Calculated properties

Si: silicon with 2 B and 1 F added, and 1 Si removed, in charge state −1, structure 238e22 was studied in PBEsol, where its energy difference ΔE with respect to the starting configuration equals -0.48 eV.